Sn3In, (0001)-oriented slab, about 11 Å thick, with Ga for the outermost In | HSE06 | E_vac − E_F: 4.14 eV
Mg2LaZn2Sn2, (11-20) film, about 9 Å thick (on the ordered crystal's own axes), with In for the outermost Mg | SOGGA | E_vac − E_F: 3.81 eV
hexagonal Bi2Ca3Sb (10-10) surface (P63/mcm, no. 193), 7.2 Å film | PBEsol | E_vac − E_F: 3.53 eV
RhAu4, (101) film, about 10 Å thick ({531} on the underlying cubic axes), with Pt for the outermost Au | HSE06 | E_vac − E_F: 5.47 eV
tetragonal BiAlNi2Ti2 (110) surface (I-42d, no. 122), 6.2 Å film | HSE06 | E_vac − E_F: 4.02 eV
tetragonal Ga3Ni2Co (101) surface (P4/mmm, no. 123), 10.7 Å film | r²SCAN | E_vac − E_F: 4.32 eV
orthorhombic In3B2PAs4 (100) surface (Imm2, no. 44), 5.7 Å film | HSE06 (remark: doubtful) | E_vac − E_F: 4.74 eV
rhombohedral Ga8Ni6Mg (10-11) surface (R-3, no. 148), 11.2 Å film | HSE06 | E_vac − E_F: 4.47 eV
Cu2P, (111)-oriented slab, about 12 Å thick, with Ir for the outermost Cu | HISS+SOC | E_vac − E_F: 5.33 eV
monoclinic RuHf2Si2 (010) surface (C2/m, no. 12), 8.0 Å film | optB88-vdW | E_vac − E_F: 4.60 eV
tetragonal ZnAg2Ca3 (110) surface (P4/mmm, no. 123), 5.1 Å film | PBEsol | E_vac − E_F: 2.80 eV
orthorhombic Al2MnGe (001) surface (Cmcm, no. 63), 15.7 Å film | LDA (remark: doubtful) | E_vac − E_F: 3.92 eV
Ag2Au5Pd2, (001)-oriented slab, about 8 Å thick (on the ordered crystal's own axes), with Cu for the outermost Au | PBEsol | E_vac − E_F: 4.52 eV
CeCuOS (P4/nmm), (100) surface, 5.8 Å film | r²SCAN | E_vac − E_F: 2.94 eV
monoclinic GaZnFe4 (110) surface (C2/m, no. 12), 10.5 Å film | BEEF-vdW | E_vac − E_F: 4.10 eV
Rh3Pt7 (C2/m), (100) surface, 13.7 Å film | HSE06 | E_vac − E_F: 4.85 eV
monoclinic AgPt5Mg6 (001) surface (P2/m, no. 10), 13.7 Å film | HISS | E_vac − E_F: 4.27 eV
orthorhombic RuUB4 (010) surface (Cmmm, no. 65), 9.3 Å film | r2SCAN+rVV10 | E_vac − E_F: 3.23 eV
tetragonal Ni2PdFe2Mn (110) surface (P4mm, no. 99), 3.7 Å film | PBEsol | E_vac − E_F: 4.67 eV
Pd13Si2 (P-1), (100) surface, 9.7 Å film | vdW-DF2 | E_vac − E_F: 5.17 eV
orthorhombic Pd2V (100) surface (Immm, no. 71), 6.7 Å film | HLE17 (remark: doubtful) | E_vac − E_F: 4.56 eV
ScIrO4 (P21/c), (001) surface, 10.6 Å film | MS-PBEl | E_vac − E_F: 5.39 eV
monoclinic Al2Zn4Sc3 (010) surface (C2/m, no. 12), 8.6 Å film | HSE06 | E_vac − E_F: 4.23 eV
tetragonal SnV8 (101) surface (I4/mmm, no. 139), 5.8 Å film | HISS | E_vac − E_F: 3.74 eV